Crystal & System & Method & Zn-O Wiberg bond order (bond to the leaving group) & Intrinsic atomic orbital charge on the central Zn [e] & Intrinsic atomic orbital charge on the leaving O [e] \\
\hline
first intermediate in the aqueous cleavage of the Zn-O bond of Zn(OH)(H2O)2-OIn(OH)2(H2O) (a cluster model of an oxide of In, Ga, Zn or Sn, such as IGZO or ITO) by H2O2 (keeping its O-O bond) & 3 further explicit waters, etchant at 1 mol/L, a path on which the metal first binds the new group; at this point: with the bond whole and a new group other than water on the metal & ωB97M-V/SMD//B3LYP-D4 & 0.13 & 1.56 & -1.01 \\